Calculated properties

| Crystal | Symmetry | Case | Functional | Remark | Result |
|---|---|---|---|---|---|
| Mo2C | Pbcn | dissolved Ni, rich limits set by the pure elements or spontaneous vacancies, ignoring other compounds | RPBE on r2SCAN geometries | the same calculation in r2SCAN missed its lab check; this route is in doubt | Q (V_Mo mechanism, equilibrium, Mo-rich, from the most stable site) 4.87 eV; Q (V_Mo mechanism, equilibrium, C-rich, from the most stable site) 4.60 eV |
| MoN | Pnma | dissolved Si, rich limits set by the pure elements or spontaneous vacancies, ignoring other compounds | RPBE on r2SCAN geometries | the same calculation in r2SCAN missed its lab check; the perfect host can distort, which makes this less sure; may not be converged with the cell's size; this route is in doubt | Q (V_Mo mechanism, equilibrium, Mo-rich, from the most stable site) 2.40 eV; Q (V_Mo mechanism, equilibrium, N-rich, from the most stable site) 1.96 eV |
| Mo2N | I41/amd | dissolved Au, rich limits set by the pure elements or spontaneous vacancies, ignoring other compounds | PBEsol on r2SCAN geometries | the same calculation in r2SCAN missed its lab check; the host's order may not be its lowest; the perfect host can distort, which makes this less sure; may not be converged with the cell's size; this route is in doubt | Q (V_Mo mechanism, equilibrium, Mo-rich, from the most stable site) 2.84 eV; Q (V_Mo mechanism, equilibrium, N-rich, from the most stable site) 2.55 eV |
| molybdenum disilicide (MoSi₂) | I4/mmm | Cu solute, chemical-potential range limited by precipitation of the pure elements or by vacancies forming spontaneously, without other compounds as competing phases | PBEsol on r2SCAN geometries | the same calculation in r2SCAN missed its lab check; may not be converged with the cell's size; this route is in doubt | Q (V_Mo mechanism, equilibrium, Mo-rich, from the most stable site) 12.41 eV; Q (V_Si mechanism, equilibrium, Mo-rich, from the most stable site) 2.70 eV; Q (V_Mo mechanism, equilibrium, Si-rich, from the most stable site) 8.02 eV; Q (V_Si mechanism, equilibrium, Si-rich, from the most stable site) 3.73 eV |